DFT results

Calculations on a free-standing (010) film of 6 cation layers cut from monoclinic (P21/c) ZrO2 (with 2 H2O taken up on each face per 27 Å² cell) with r²SCAN+rVV10 (remark: the same calculation in HSE06 missed its lab check; sensitive to the arrangement of H; the k-mesh can miss a band edge) yield an IP (bulk VBM, higher-vacuum-level side) of 6.06 eV and a bulk-referenced ionization potential on the side with the lower vacuum level of 5.52 eV. With one-shot HSE06 on r²SCAN+rVV10 orbitals and geometries, we obtain for a freestanding Hf0.5Zr0.5O2 membrane with (011) faces and 6 cation layers, derived from the polar oIII polymorph (Pca2_1) (polarization along the c axis, alternating Hf/Zr layers, per 37 Å² surface cell: 3 adsorbed H2O per side, 1 H⁺ moved from the positive to the negative side) (remark: this method missed its lab check; some molecules are loosely bound and turn easily; sensitive to the arrangement of H; the k-mesh can miss a band edge) an ionisation energy I from bulk Ev at the surface with positive bound charge of 7.19 eV and an ionization energy from the bulk VBM at the negative polar surface of 7.49 eV. Calculations on an unsupported (-111) nanosheet comprising 3 cationic layers of m-HfO2 (P21/c) (equilibrium in-plane lattice, per-area values based on the as-cut area, adsorbate-free) with r²SCAN+rVV10 (remark: not checked against measurements; the k-mesh can miss a band edge) yield an energy from the valence band maximum to the vacuum level (average of both surfaces) of 6.91 eV, an E_vac − E_CBM averaged over both faces of 2.53 eV and a computed bandgap (counting any surface states) of 4.4 eV.